Si on W's site in free-standing monolayer WSi2N4 by r²SCAN+rVV10 (remark: not checked against measurements) -> formation energy when neutral (from diamond-structure Si and bcc W) 4.61 eV